Calculated properties

Calculations on tetragonal Ni9 Si2 Ta1 in P4/mmm with r2SCAN meta-GGA yield a stiffness matrix element C11 of 356 GPa, a stiffness matrix element C12 of 174 GPa, a stiffness matrix element C13 of 190 GPa, a stiffness matrix element C33 of 332 GPa, a stiffness matrix element C44 of 143 GPa and a stiffness matrix element C66 of 128 GPa.